interfacial diffusion of F at the Mo(110)/TiN(111) coincidence interface with Ti-terminated TiN (matched at 14:13 surface cells, rotated by 0.8°, TiN strained by 0.2% and -2.7%) was studied in GGA-PBEsol (remark: the same calculation in r2SCAN missed its lab check; an idealized interface), where its segregation energy relative to the most stable site in bulk Mo (negative = favourable) equals -2.82 eV. Within GGA-PBEsol, Si diffusion along the Σ5 (210)[001] symmetric tilt grain boundary in bcc Mo (remark: the same calculation in r2SCAN missed its lab check) is found to have a segregation energy relative to the most stable site in bulk Mo (negative = favourable) of -1.27 eV.